According to DFT (PBEsol), tetragonal KNaLiVS4 (I-4) has a formation energy of -1.09 eV/atom.
According to DFT (PBEsol), InGa4P3As2 (I-4m2) has a formation energy of -0.32 eV/atom.
According to TM, tetragonal Zr2CuAl (I4/mmm) has a formation energy of -0.26 eV/atom.
According to rMS-RPBEl, monoclinic IrInO4 (P2_1/c) (remark: doubtful: it includes the strain energy of another functional's geometry) has a formation energy of -0.80 eV/atom.
According to r2SCAN meta-GGA, tetragonal KMgAgTe2 (I-4m2) has a formation energy of -0.90 eV/atom.
At the r2SCAN+D3(BJ) level, cubic Cs2NaAlBr6 (Fm-3m) shows a formation energy of -1.91 eV/atom.
According to optB88-vdW, ScGaSe2O6F2 (Pm) (remark: doubtful: it includes the strain energy of another functional's geometry) has a formation energy of -1.98 eV/atom.
At the PET-OMat-S+D3(BJ) (machine-learned potential) level, monoclinic K2SrCd2S4 (C2/m) shows a formation energy of -1.26 eV/atom.
According to DFT (PBEsol), trigonal Fe5Pb (P-3m1) has a formation energy of 0.26 eV/atom.
At the DFT (PBEsol) level, monoclinic Co2SbAsS2 (P2_1) shows a formation energy of -0.49 eV/atom.
At the r2SCAN meta-GGA level, NiGe2 (Pnnm) shows a formation energy of -0.07 eV/atom.
At the DFT (PBEsol) level, tetragonal BeOsSi (I4mm) shows a formation energy of -0.54 eV/atom.
At the DFT (PBEsol) level, rhombohedral Li2HfI6 (R-3) (remark: doubtful: it includes the strain energy of another functional's geometry) shows a formation energy of -1.28 eV/atom.
According to r2SCAN meta-GGA, orthorhombic ordered CdS0.75Se0.25 (Pmm2) has a formation energy of -0.81 eV/atom.
At the optB88-vdW level, monoclinic CsRbCu4V2S8 (Pm) (remark: doubtful: it includes the strain energy of another functional's geometry) shows a formation energy of -1.00 eV/atom.
According to DFT (PBEsol), tetragonal Y4RuCu3 (P4/mmm) has a formation energy of -0.25 eV/atom.